First-principles data

RbScHgBr6 (P312), (11-20) facet, 7.1 Å film | r²SCAN+D3(BJ) | conduction band minimum below the vacuum level: 4.3 eV